{"compound": "α-cristobalite SiO2(101) with 4.9 single silanols per nm²", "system": "band of the Si-O stretch of OH bonded to Si (mixed with the motion of the slab's own bonds; 4 modes per cell) at the reacting site after the step O-H* + SiMe3Cl → O-SiMe2Cl* + CH4, 1.6 nm² cell", "method": "DFT (PBEsol)", "remark": "such values missed their lab check in r2SCAN+rVV10; the product may have lower forms", "intensity-weighted mean harmonic frequency [cm^-1]": 957}
{"compound": "Ir(111), with a quarter layer of O in fcc hollows (2×2)", "system": "band of the C-C stretch of CH bonded to two C and Ru (mixed with the bend of CH bonded to two C and Ru; the higher in wavenumber of 2 such; 4 modes per cell) at the reacting site after the step RuCp2 → C10H9Ru* + H* (RuCp2 dissociates at a C-H bond of a ring), 1.0 nm² cell", "method": "rev-vdW-DF2", "remark": "such values missed their lab check in r2SCAN+rVV10; the product may have lower forms", "intensity-weighted mean harmonic frequency [cm^-1]": 1341}
{"compound": "Mo(110) (clean)", "system": "band of the antisymmetric W-Cl stretch of Cl bonded to Mo and W (one mode per cell) at the reacting site before the step WCl4* → WCl3* + Cl* (earlier: WCl5 dissociates at its bond to Cl), slab model with a cell area of 1.1 nm²", "method": "DFT (PBEsol)", "remark": "such values missed their lab check in r2SCAN+rVV10", "harmonic wavenumber [cm^-1]": 311}
{"compound": "amorphous InGaZnO4 surface carrying 6.9 × 10¹⁴ OH/cm²", "system": "band of the O-H stretch of OH bonded to Ga (one mode per cell) at the reacting site before the step O-H* + WF6 → O-WF5* + HF, slab model with a cell area of 1.2 nm²", "method": "rev-vdW-DF2", "remark": "such values missed their lab check in r2SCAN+rVV10; one small patch, and a learned potential made the glass", "harmonic wavenumber [cm^-1]": 3670}
{"compound": "SH/H-terminated Ge(100)-(2×1) (one of each per dimer, all SH on the same side of the dimer row)", "system": "band of the Ge-H stretch of GeH bonded to three Ge (4 modes per cell) at the reacting site before the step S-H* + HfCl4 → S-HfCl3* + HCl, slab model with a cell area of 1.3 nm²", "method": "r2SCAN+rVV10", "intensity-weighted mean harmonic frequency [cm^-1]": 2072, "Morse-corrected vibrational frequency [cm^-1]": 1991, "harmonic freq. (deuterated, H → D) [cm^-1]": 1475}
{"compound": "beta-gallium oxide", "space_group": "C2/m, #12", "system": "Be dopant on a Ga site adjacent to a Si dopant on a Ga site, charge 0, at a 4-fold site of Ga, C1 symmetry, local vibrational mode: the 3rd highest of 4", "method": "HSE06 at r2SCAN's lattice", "remark": "its lab check passed, but had no case like this; may lie within the host's longitudinal optical band", "harmonic wavenumber [cm^-1]": 837}
{"compound": "c-silicon", "system": "substitutional Sn adjacent to a C interstitial defect, charge -1, Cs symmetry, local vibrational mode: the 3rd highest of 4 found about its light atoms, mostly of atoms other than the defect's C", "method": "r2SCAN meta-GGA", "remark": "the defect has a further local mode, which wasn't calculated; less sure, as it changed much in a smaller cell", "harmonic wavenumber [cm^-1]": 530}
{"compound": "rhombohedral perovskite lanthanum aluminate", "system": "Mg dopant on an Al site adjacent to a H interstitial defect, charge 0, C1 symmetry, local vibrational mode: the highest of 4, mainly a stretch of O-H", "method": "PBEsol at r2SCAN's lattice", "remark": "may depend on the cell's size and k-points; rough, as the stretch pulls hard on its neighbours", "harmonic wavenumber [cm^-1]": 2845}